Calculated properties

According to DFT (r2SCAN), a neutral vacant Mn site (Va(Mn)) in CaMn4Al8 (#139) (26-atom host supercell) has a D(E) averaged from about 0.4 eV below to about 0.4 eV above E_F of 0.518 states/eV per atom, a spin polarisation near the Fermi level of -24.58 %, a net spin magnetisation per cell of 17.08 μB and a max. atomic spin moment m_s of 2.784 μB.